DFT results

When Ba2Sn8Sb [P-1, No. 2] is calculated with r2SCAN meta-GGA, the magnitude of CQ(Sb) is 356 MHz and the highest Sb NQR frequency is 105 MHz. We ran r2SCAN shifted to the HSE06 gap on LiGdCl4 [I4_1/a, No. 88] and found that its direct absorption onset at α = 1 μm⁻¹ is 5.85 eV, its computed absorption onset relative to the band gap is 0.06 eV, its direct absorption onset at α = 10 μm⁻¹ is 5.97 eV, its optical absorption coefficient for vertical transitions at a wavelength of 589 nm is 0.00 per μm and its limiting efficiency of a 0.5-micrometre-thick solar cell based on the direct absorption spectrum is 0.0 %. We ran r2SCAN+rVV10 on Na2ScPuSe4 [P2/m, No. 10] and found that its E_above_hull is 19 meV atom⁻¹, its E_coh is 4.41 eV atom⁻¹, its density ρ is 5.50 g/cm3 and its heat of formation with spin-orbit effects included is -1.777 eV atom⁻¹. When BaCuScTe2Se [Cmcm, No. 63] is calculated with r2SCAN+rVV10, the G is 31.0 GPa, the Young's modulus (Y) is 77.2 GPa, the Poisson coefficient is 0.25, the density ρ is 5.95 g/cm3, the hydrostatic bulk modulus is 50.6 GPa and the elastic anisotropy index Aᵁ is 0.23.